crystal  symmetry  theory  volume [Å³ per atom]
GeHf3O8  Pmmm  MACE-MPA-0 (machine-learned potential)  12
Na2GaAlO4  C2/m  DFT (PBEsol)  10